Within rev-vdW-DF2, CF₃C(O)CO/Ir(100) is found to have a net adsorbate charge (Bader partitioning of the electron density) of -0.75 e, a work function change upon adsorption at one adsorbate per 1.19 nm² of 0.46 eV and a highest harmonic vibrational frequency of the adsorbate of 1697 1/cm. Within rev-vdW-DF2, Rh(CH₂CHCH₂)(CO)₂(ads) on CO-precovered Rh(211) with a CO areal density of 7.5 × 10^14 cm⁻² (slab cell with a surface area of 1.07 nm²) (remark: the layer rearranges into a higher form than its reference, and a lower one may exist) is found to have a net adsorbate charge (Bader partitioning of the electron density) of 0.07 e, a ΔΦ (after minus before adsorption) of -0.32 eV and a highest harmonic vibrational frequency of the adsorbate of 3125 1/cm. Within rev-vdW-DF2, the AlH(CH₃)₂/NiAl(110) adsorption system (Al/Ni-terminated, 3.2 CH₂CHCH₂/nm² preadsorbed) (slab cell with a surface area of 0.94 nm²) is found to have a net adsorbate charge (Bader partitioning of the electron density) of 0.11 e, a ΔΦ (after minus before adsorption) of 0.29 eV and a highest harmonic vibrational frequency of the adsorbate of 2992 1/cm. Within rev-vdW-DF2, Si2Cl6 adsorbed on Ni/Si-terminated NiSi(111) precovered with 1.9 acac per nm² (1.54 nm² cell, acac: acetylacetonate) is found to have a net adsorbate charge (Bader partitioning of the electron density) of -0.03 e, a ΔΦ (after minus before adsorption) of 0.16 eV and a highest harmonic vibrational frequency of the adsorbate of 595 1/cm.